Calculated properties

The (010) surface of InScN2 (space group Pna21) (10.6 Å film) was studied in PBEsol, where its ⟨dNN⟩ equals 2.063 Å, its slab thickness between the outermost nuclei equals 8.831 Å and its shortest interatomic distance equals 1.991 Å.
Within PBEsol, InCu2ScO4 (space group C2/m) is found to have a heat of formation of -1.8 eV atom⁻¹.
Al_Si in TaSiC2 (space group P63mc) (1 out of 8) was studied in PBE, where its unit-cell edge length a equals 3.241 Å, its unit-cell edge length c equals 11.06 Å, its average distance from the dopant site to its 4 nearest neighbors equals 2.043 Å and its ΔV/V (per-atom volumes) equals 0.850 %.
A sheet of W2MoS3Se3 (space group Cm) (1 layer) was studied in LDA, where its theoretical Eg^dir equals 1.728 eV.
the (010) MoTi surface (space group Cmmm) (d_slab = 9.2 Å) was studied in r²SCAN, where its electron work function equals 4.8 eV.
the (11-20) AlCuAg2 surface (space group P3m1) (d_slab = 4.2 Å) was studied in PBE, where its electron work function equals 4.5 eV.
Within AM05, ordered AlP0.25As0.5Sb0.25 (space group R3m) is found to have a hole eff. mass (directional harmonic avg.) of 0.262 m_e.
Within PBEsol, Ag_Zn in Zn3Li (space group P63/mmc) (16.7% Ag substitution) is found to have an electronic DOS in a window of about ±0.4 eV centered on the Fermi energy of 0.267 states/eV per atom.